Simulation summary

BaAl4Se7 (Pc, no. 7) by r2SCAN+rVV10 → magnetic moment per atom 0.00 μB/atom